Computed values

tetragonal Co<sub>3</sub>Fe<sub>2</sub>Mn (space group P4/mmm), (110) in-plane biaxial strain of +2.4% / r2SCAN (remark: without LO-TO splitting) / highest-frequency Γ mode without LO–TO splitting: 306 cm⁻¹
Tl₂MgSiTe₄ (space group I4̄2m, no. 121) / PBEsol / formation energy: -0.36 eV atom⁻¹
tetragonal Ru<sub>2</sub>HfSb (space group P4/mmm) / r2SCAN / density of states N(E) averaged over approximately E<sub>F</sub> ± 0.2 eV: 0.370 states/eV per atom / mean magnitude of the group velocity on the Fermi surface: 4.452 10⁵ m/s / orientationally averaged unscreened plasma frequency: 3.722 eV / bare in-plane plasma frequency ω<sub>p</sub>,ab: 2.684 eV / Drude plasma frequency for light polarized along c: 5.210 eV / bulk resistivity × MFP, directional mean: 20.67 10⁻¹⁶ Ω m²
LuAlNb2O8 (space group Cm) / TPSSh / calculated VBM–CBM gap: 4.35 eV
SrHfO3 (space group R-3), +1% biaxial strain in the (0001) plane / PET-OMAD-S (machine-learned potential) / strain-induced change in total energy: 2.636 meV atom⁻¹ / mean in-plane stress σ<sub>∥</sub> (positive = tensile): 2.874 GPa
trigonal Nb<sub>2</sub>Ta<sub>2</sub>CN (space group P3m1), (11-20) in-plane biaxial strain of +1% / r2SCAN (remark: without LO-TO splitting) / highest-frequency Γ mode without LO–TO splitting: 637 cm⁻¹
monoclinic ordered Mo<sub>0.75</sub>W<sub>0.25</sub>O<sub>3</sub> (space group Pm) / PBEsol / effective mass of electrons: 0.39 mₑ
monoclinic Mo<sub>2</sub>OF<sub>8</sub> (space group C2/m) / r²SCAN+rVV10 (remark: doubtful: the cells may be in different spin or electronic states, so their differences needn't come from the stated change) / maximum zone-centre vibrational frequency of the computational cell: 746.0 cm⁻¹
tetragonal AlCaSr<sub>2</sub> (space group P4/mmm) / MACE-MPA-0 (machine-learned potential) / lowest zone-center optical phonon frequency (negative if imaginary): 73.48 cm⁻¹
RbCaBr3 (space group Pm-3m) / HSE06 / mean atomic volume: 37.2 Å³/atom
tetragonal SnS<sub>2</sub> (stannic sulfide) (space group I4/mmm) / rVV10 / density of states N(E) averaged over approximately E<sub>F</sub> ± 0.2 eV: 0.608 states/eV per atom
tetragonal NaAlI<sub>4</sub> (sodium aluminum iodide) (space group I-4), in the unit cell of CuAlI<sub>4</sub> / DD-RSH-CAM / calculated smallest direct gap: 5.810 eV
SnAlHf₄C₂ (space group P6̄m2, no. 187) / PBEsol / calculated VBM–CBM gap: 0.00 eV
HfPtAu2 (space group P4/mmm) / vdW-DF2 (remark: doubtful: it relaxed to a cell whose proportions differ from the given one's by over 8%) / formation energy: -0.35 eV atom⁻¹
trigonal AlPt (space group P3m1) / PBEsol / density of states N(E) averaged over approximately E<sub>F</sub> ± 0.2 eV: 0.383 states/eV per atom / orientationally averaged unscreened plasma frequency: 4.719 eV / bare in-plane plasma frequency ω<sub>p</sub>,ab: 4.911 eV / Drude plasma frequency for light polarized along c: 4.311 eV / bulk resistivity × MFP, directional mean: 14.27 10⁻¹⁶ Ω m² / in-plane ρ<sub>0</sub> × λ (⊥ c): 12.76 10⁻¹⁶ Ω m²
BaSBr (space group Immm) / PBEsol / compression modulus: 25 GPa
monoclinic NbTaMg<sub>4</sub>N<sub>6</sub> (space group Cm), P = 10 GPa / PBEsol / static k value: 25.2
Ti2N (space group P-3m1) / HSE06 / density of states N(E) averaged over approximately E<sub>F</sub> ± 0.2 eV: 0.680 states/eV per atom / mean magnitude of the group velocity on the Fermi surface: 3.118 10⁵ m/s
Zr2AlN (space group R3m) / PBEsol / in-plane ρ<sub>0</sub> × λ (⊥ c): 14.95 10⁻¹⁶ Ω m² / c-axis resistivity–mean free path product: 21.27 10⁻¹⁶ Ω m²
Mg4IrPdIn2 (space group P-6m2) / LDA / calculated VBM–CBM gap: 0.00 eV
ZrIr2Zn (space group P4/mmm) / SevenNet-0 (machine-learned potential) / mean atomic volume: 16.0 Å³/atom
tetragonal palladous oxide / r2SCAN / C<sub>44</sub>: 26.53 GPa / Poisson's ratio (Hill): 0.405 / longitudinal sound velocity v<sub>l</sub> (polycrystalline): 5.324 km s⁻¹ / polycrystalline shear wave velocity: 2.124 km s⁻¹ / Debye characteristic temperature from elastic data: 308.3 K
trigonal Hg<sub>6</sub>S<sub>5</sub>Se (space group P3m1) / PET-MAD-S 1.6 (machine-learned potential) / mean atomic volume: 26.7 Å³/atom
monoclinic AgCu<sub>2</sub>Au<sub>3</sub> (space group C2/m) / r2SCAN / compression modulus: 144 GPa